Calculated properties

- ClO3SeTm in Pnma: r2SCAN meta-GGA ε(0) 8.3
- CaMgP2Sr in Cmc2_1, n-type carriers: r2SCAN+SOC 600 K Seebeck coefficient when doped to 1e+18 carriers per cubic centimeter -494 uV/K, 600 K Seebeck coefficient when doped to 1e+19 carriers per cubic centimeter -298 uV/K, 600 K Seebeck coefficient when doped to 1e+20 carriers per cubic centimeter -127 uV/K, 600 K Seebeck coefficient when doped to 1e+21 carriers per cubic centimeter -54 uV/K
- HgGeS in P3m1: r2SCAN+SOC (remark: The undoped crystal's own electrons and holes change the coefficient by 10 μV/K or more up to 10¹⁸ per cm³ at 600 K and up to 10¹⁹ at 900 K, and the second set's often at heavier doping and lower temperature too. Those values hang on the gap, and on giving electrons and holes the same relaxation time. r2SCAN usually makes a gap too narrow. HSE06 gives these bands a gap of 0.94 eV) electrical conductivity per relaxation time σ/τ of the undoped material at 600 K 0.013 ×10¹⁸ per Ω m s, electrical conductivity per relaxation time σ/τ of the undoped material at 900 K 0.25 ×10¹⁸ per Ω m s
- NaO12Sb3Sr4 in P2_1/c, at 600 K: r2SCAN meta-GGA κ_lat (a axis) 1.5 W/m·K, lattice thermal conductivity κ_l in the b direction 1.5 W/m·K, LTC along the c-axis 1.5 W/m·K
- CaF6NiZn in P4_2nm: r2SCAN+U first moment of the normalized calcium partial phonon density of states 244 cm⁻¹, first moment of the normalized zinc partial phonon density of states 186 cm⁻¹, first moment of the normalized nickel partial phonon density of states 228 cm⁻¹, first moment of the normalized fluorine partial phonon density of states 282 cm⁻¹
- P2Rb3S8Sm in P2_1: r2SCAN+rVV10 and r2SCAN elastic stiffness C44 7.0 GPa, elastic stiffness C55 14.5 GPa, elastic stiffness C66 11.8 GPa, elastic stiffness C15 1.5 GPa, elastic stiffness C25 0.4 GPa, elastic stiffness C35 4.2 GPa
- CuSO4·H2O in P-1: r2SCAN meta-GGA (remark: without LO-TO splitting) ω_max(Γ) 3455 cm⁻¹
- F5InMg in C2/c, n-type carriers: HSE06+SOC 300 K Seebeck coefficient when doped to 1e+18 carriers per cubic centimeter -421 uV/K, 300 K Seebeck coefficient when doped to 1e+19 carriers per cubic centimeter -229 uV/K, 300 K Seebeck coefficient when doped to 1e+20 carriers per cubic centimeter -77 uV/K
- As4Ba3In2 in C2/c, at 300 K: r2SCAN+rVV10 κ_lat (a axis) 1.2 W/m·K, lattice thermal conductivity κ_l in the b direction 1.2 W/m·K, LTC along the c-axis 0.96 W/m·K
- Na3AlP2 in Ibam, holes: HSE06+SOC 900 K Seebeck coefficient when doped to 1e+18 carriers per cubic centimeter 787 uV/K, 900 K Seebeck coefficient when doped to 1e+19 carriers per cubic centimeter 588 uV/K, 900 K Seebeck coefficient when doped to 1e+20 carriers per cubic centimeter 390 uV/K, 900 K Seebeck coefficient when doped to 1e+21 carriers per cubic centimeter 193 uV/K
- BaLa2Se4 in I-42d: r2SCAN+rVV10 rms atomic displacement of barium per Cartesian direction at 298 K 0.091 angstrom, rms atomic displacement of lanthanum per Cartesian direction at 298 K 0.092 angstrom, rms atomic displacement of selenium per Cartesian direction at 298 K 0.095 angstrom
- half-Heusler RhSbZr, at 300 K: r2SCAN meta-GGA size of cubic forces relative to harmonic forces in per cent for classical thermal motion 13, percentage contribution of four-phonon processes to the scattering of heat-carrying phonons 6, percent of lattice heat conduction due to interband phonon tunneling 0.00